Calculated properties

When NiAl3 (R-3m) is calculated with PET-OMat-S (machine-learned potential), the E$_{f}$ is -0.24 eV atom⁻¹. Experimentally, NiAl3 (orthorhombic, Pnma) has a formation enthalpy of -36 kcal/mol (298 K).